Al3O3N (amorphous), one N2 molecule, static, min.-energy site, 1 cell, d(center–nearest atom) = 1.58 Å in pristine glass, min. contact d(N···Al) = 2.13 Å | r²SCAN+rVV10 (remark: a learned potential made the glass; bonds of the glass change; for the intact gas, which may also react with the glass) | total Bader charge of the molecule: -0.19 e | intramolecular bond length: 1.112 Å | maximum displacement magnitude among the glass matrix atoms: 1.42 Å | strain energy stored in the glass: 0.86 eV | residual strain energy after gas removal: 0.47 eV
amorphous LaAlO3, one H2O molecule, at one cell's lowest site, centred 2.26 Å from the nearest atom of the undisturbed glass, closest contact H to O 1.44 Å, at rest | r²SCAN+rVV10 (remark: a learned potential made the glass; for the intact gas, which may also react with the glass; a lower site may be missing) | total Bader charge of the molecule: -0.11 e | maximum bond length in the molecule: 1.040 Å | maximum displacement magnitude among the glass matrix atoms: 0.29 Å | strain energy stored in the glass: 0.91 eV
Y2Si2O7 (amorphous), one H2O molecule, static, min.-energy site, 1 cell, d(center–nearest atom) = 2.35 Å in pristine glass, min. contact d(H···O) = 1.63 Å | r²SCAN+rVV10 (remark: a learned potential made the glass; for the intact gas, which may also react with the glass) | total Bader charge of the molecule: -0.06 e | maximum bond length in the molecule: 1.013 Å | maximum displacement magnitude among the glass matrix atoms: 0.27 Å | strain energy stored in the glass: 0.93 eV
non-crystalline SiO2 of normal mass density from a bond-switching simulation, one HF molecule, at one cell's bottleneck, in a ring of 8 Si and 8 O atoms, centred 2.02 Å from the nearest atom of the undisturbed glass, closest contact H to O 1.50 Å, at the transition state | r²SCAN+rVV10 (remark: the glass is a bond-switching model) | total Bader charge of the molecule: -0.05 e | intramolecular bond length: 0.955 Å | maximum displacement magnitude among the glass matrix atoms: 0.48 Å | strain energy stored in the glass: 0.39 eV
amorphous GeS2, one triplet O2 molecule, at one cell's bottleneck, in a ring of 9 Ge and 9 S atoms, centred 2.48 Å from the nearest atom of the undisturbed glass, closest contact O to S 3.00 Å, at the transition state | r²SCAN+rVV10 (remark: a learned potential made the glass; the search can miss sites where the gas takes an electron or reacts; the top is approximate, as no saddle converged) | total Bader charge of the molecule: -0.06 e | spin moment on the molecule normalized to the free-molecule value: 0.98 | intramolecular bond length: 1.227 Å | maximum displacement magnitude among the glass matrix atoms: 0.53 Å | strain energy stored in the glass: 0.15 eV
GeSe2 (amorphous), one CH4 molecule, static, min.-energy site, 1 cell, d(center–nearest atom) = 3.43 Å in pristine glass, min. contact d(H···Se) = 2.87 Å | r²SCAN+rVV10 (remark: a learned potential made the glass) | total Bader charge of the molecule: -0.05 e | maximum bond length in the molecule: 1.094 Å | maximum displacement magnitude among the glass matrix atoms: 0.24 Å | strain energy stored in the glass: 0.02 eV
TiSi2O6 (amorphous), one Cl2 molecule, at one cell's bottleneck, in a ring of 2 Ti, 4 Si and 6 O atoms, centred 2.27 Å from the nearest atom of the undisturbed glass, closest contact Cl to O 2.69 Å, at the transition state | r²SCAN+rVV10 (remark: a learned potential made the glass; bonds of the glass change; for the intact gas, which may also react with the glass) | total Bader charge of the molecule: 0.02 e | intramolecular bond length: 1.985 Å | maximum displacement magnitude among the glass matrix atoms: 0.95 Å | strain energy stored in the glass: 0.89 eV
MgSiO3 (amorphous), one H2O molecule, static, min.-energy site, 1 cell, d(center–nearest atom) = 2.4 Å in pristine glass, min. contact d(H···O) = 1.79 Å | r²SCAN+rVV10 (remark: a learned potential made the glass; for the intact gas, which may also react with the glass) | total Bader charge of the molecule: -0.03 e | maximum bond length in the molecule: 0.990 Å | maximum displacement magnitude among the glass matrix atoms: 0.21 Å | strain energy stored in the glass: 0.44 eV
Sc2O3 (amorphous), one triplet O2 molecule, bottleneck of one cell, centre to nearest atom in the undisturbed glass: 1.96 Å, closest contact: O–O 2.02 Å, transition state | r²SCAN+rVV10 (remark: a learned potential made the glass; bonds of the glass change; the search can miss sites where the gas takes an electron or reacts; for the intact gas, which may also react with the glass; the gas is partly an ion, which semilocal DFT favours; some of the gas's spin passes to the glass; a lower path may be missing) | total Bader charge of the molecule: -0.79 e | spin moment on the molecule normalized to the free-molecule value: 0.52 | intramolecular bond length: 1.346 Å | maximum displacement magnitude among the glass matrix atoms: 1.29 Å | strain energy stored in the glass: 2.72 eV | residual strain energy after gas removal: 0.32 eV
Ga2O3 (amorphous), one triplet O2 molecule, at the transition state in the bottleneck of one simulation cell, centered 2 Å from the nearest atom of the unperturbed glass, shortest contact O···Ga 2.14 Å | r²SCAN+rVV10 (remark: a learned potential made the glass; bonds of the glass change; the search can miss sites where the gas takes an electron or reacts; the gas only turns or shifts at the saddle; a lower path may be missing) | total Bader charge of the molecule: -0.21 e | spin moment on the molecule normalized to the free-molecule value: 0.87 | intramolecular bond length: 1.240 Å | maximum displacement magnitude among the glass matrix atoms: 1.57 Å | strain energy stored in the glass: 2.68 eV
BSG oxide with a 4:15 B-to-Si atomic ratio (simulation cell Si30B8O72), one H2O molecule, at one cell's bottleneck, in a ring of 8 Si, 2 B and 10 O atoms, centred 2.24 Å from the nearest atom of the undisturbed glass, closest contact H to O 2.07 Å, at the transition state | r²SCAN+rVV10 (remark: the glass is a bond-switching model) | total Bader charge of the molecule: 0.01 e | maximum bond length in the molecule: 0.969 Å | maximum displacement magnitude among the glass matrix atoms: 0.53 Å | strain energy stored in the glass: 0.23 eV
amorphous In2O3, one H2O molecule, at one cell's lowest site, centred 2.3 Å from the nearest atom of the undisturbed glass, closest contact H to O 1.50 Å, at rest | r²SCAN+rVV10 (remark: a learned potential made the glass; for the intact gas, which may also react with the glass; the energy may include a settling of the glass) | total Bader charge of the molecule: -0.02 e | maximum bond length in the molecule: 1.039 Å | maximum displacement magnitude among the glass matrix atoms: 0.35 Å | strain energy stored in the glass: 0.52 eV